r²SCAN run on rhombohedral In4MgNi2 (R-3m) finished: states at the Fermi level per eV per atom of its element (Ni 3d) = 0.47, states at the Fermi level per eV per atom of its element (In 5s) = 0.063, states at the Fermi level per eV per atom of its element (In 5p) = 0.43
r²SCAN run on FeNi2GaN (P4/mmm) finished: states at the Fermi level per eV per atom of its element (Fe 3d) = 0.31, states at the Fermi level per eV per atom of its element (Ni 3d) = 0.22, states at the Fermi level per eV per atom of its element (Ga 4s) = 0.042, states at the Fermi level per eV per atom of its element (Ga 4p) = 0.064, states at the Fermi level per eV per atom of its element (N 2p) = 0.094